Calculated properties

| Formula | Space group | Functional | Result |
|---|---|---|---|
| Cu4FeSe4 | I-42m | r²SCAN | mean Bader basin volume (Cu) 14.2 Å³; mean Bader basin volume (Fe) 11.6 Å³; mean Bader basin volume (Se) 26.0 Å³ |
| AuHfIr2 | P4/mmm | r²SCAN | mean Bader basin volume (Hf) 11.3 Å³; mean Bader basin volume (Ir) 17.8 Å³; mean Bader basin volume (Au) 17.1 Å³ |
| Ga2InPd7 | I4/mmm | r²SCAN | mean Bader basin volume (Pd) 17.7 Å³; mean Bader basin volume (In) 14.8 Å³; mean Bader basin volume (Ga) 11.5 Å³ |
| Ge2MoO6 | C2/c | r²SCAN+U | mean Bader basin volume (Ge) 7.5 Å³; mean Bader basin volume (Mo) 10.8 Å³; mean Bader basin volume (O) 15.3 Å³ |
| CrS6ScY2 | P21/c | r²SCAN | mean Bader basin volume (Y) 14.4 Å³; mean Bader basin volume (Sc) 9.8 Å³; mean Bader basin volume (Cr) 9.6 Å³; mean Bader basin volume (S) 25.5 Å³ |
| Ba2GaSn3 | Pmm2 | r²SCAN | mean Bader basin volume (Ba) 30.7 Å³; mean Bader basin volume (Ga) 29.4 Å³; mean Bader basin volume (Sn) 38.0 Å³ |
| BaFeO4 | Pnma | r²SCAN+U | mean Bader basin volume (Ba) 23.3 Å³; mean Bader basin volume (Fe) 7.4 Å³; mean Bader basin volume (O) 15.1 Å³ |
| AcCuLaS4 | P21/m | r²SCAN | mean Bader basin volume (La) 20.5 Å³; mean Bader basin volume (Cu) 12.4 Å³; mean Bader basin volume (Ac) 23.6 Å³; mean Bader basin volume (S) 26.2 Å³ |
| PbRh6U | P4/mmm | r²SCAN | mean Bader basin volume (U) 16.0 Å³; mean Bader basin volume (Rh) 15.7 Å³; mean Bader basin volume (Pb) 17.1 Å³ |
| K4HgF6 | R-3c | r²SCAN | mean Bader basin volume (K) 19.4 Å³; mean Bader basin volume (Hg) 16.9 Å³; mean Bader basin volume (F) 16.7 Å³ |
| AuBa3Sr3Zn2 | Imm2 | r²SCAN | mean Bader basin volume (Ba) 37.1 Å³; mean Bader basin volume (Sr) 27.9 Å³; mean Bader basin volume (Au) 57.2 Å³; mean Bader basin volume (Zn) 52.1 Å³ |
| B2IrO6Rh | R-3 | r²SCAN | mean Bader basin volume (Rh) 11.7 Å³; mean Bader basin volume (Ir) 12.8 Å³; mean Bader basin volume (B) 1.5 Å³; mean Bader basin volume (O) 10.6 Å³ |